Calculated properties

We ran rev-vdW-DF2 on SiN(CH3)2 on C-precovered (6.2 C/nm²) Ru/Si-terminated CsCl-type RuSi(110) (0.97 nm² cell) (remark: the surface itself rearranges; the layer rearranges into a higher form than its reference, and a lower one may exist; an adsorbed state may be short-lived; may include a further rebuilding of the surface) and found that its shortest Si–Ru bond length between adsorbate and surface is 2.33 Å, its d_min(Si_ads-Si_surf) is 2.52 Å, its C-N bond length of the adsorbed species is 1.46 Å and its N-Si bond length of the adsorbed species is 1.70 Å.